Computed values

the reaction AlH2I* → AlHI* + H* on Mo(110); r2SCAN+rVV10//rev-vdW-DF2 (remark: this method puts whole depositions too far uphill; a bond is so stretched that an adsorbate may be little more than its pieces; an adsorbate has partly split); energy change of the surface reaction, each species adsorbed on its own -0.04 eV